r2SCAN+rVV10 run on amorphous CaMgSi2O6, reaction Mg-O + HF → Mg-F + H-O of one molecule with one Mg-O bond, at one 1.97 Å bond picked as typical, with the attacked Mg bonded to 4 O, and the leaving O to 1 Si and 2 Mg at angles of 112° and 125° to the bond, before the molecule comes (remark: a learned potential made the glass) finished: attacked-Mg Bader charge = 1.68 e, Bader charge of the leaving oxygen = -1.64 e